Simulation summary

W2STeSe2 (Cm) by DFT-r2SCAN (remark: doubtful: it includes the strain energy of another functional's geometry) => energy of mixing from W2STe3 and W2SSe3 in the P3m1 structure 7.188 meV/atom